We ran HSE on the (100) surface plane of CuRh₃Mg₄ in I4/mmm, no. 139 (8.7 Å film) (remark: doubtful: it includes the strain energy of another functional's geometry) and found that its specific surface energy is 1.49 J m-2.
When the (110) surface plane of strontium boride in Pm3̄m, no. 221 (11.8 Å film) is calculated with PET-MAD-S 1.6+D3(BJ) (machine-learned potential), the specific surface energy is 3.50 J m-2.
When the (010) surface plane of Hg₂Rb₄O in C2/m, no. 12 (8.5 Å film) is calculated with r²SCAN (remark: doubtful: the cells may differ in a second way, such as a distortion that only some of them made, so their differences needn't come from the stated change), the specific surface energy is 0.16 J m-2.
We ran GGA-PBEsol on the (110) surface of TaMnFeSn in F-43m (8.6 Å film) (remark: doubtful) and found that its specific surface energy is 2.18 J m-2.
When the (0001) surface plane of calcium hafnium oxide in R3̄, no. 148 (10.1 Å film) is calculated with SevenNet-l3i5+D3(BJ) (machine-learned potential), the specific surface energy is 1.06 J m-2.
We ran optPBE-vdW on the (010) surface of BaO6Br2 in C2/c (8.1 Å film) (remark: doubtful: it includes the strain energy of another functional's geometry) and found that its specific surface energy is 0.41 J m-2.
We ran r²SCAN on the (11-20) surface of In4P2AsSb in P3m1 (6.4 Å film) and found that its specific surface energy is 0.52 J m-2.
We ran r²SCAN on the (001) surface plane of beta-potassium tetrahydridoborate (16.3 Å film) and found that its specific surface energy is 0.14 J m-2.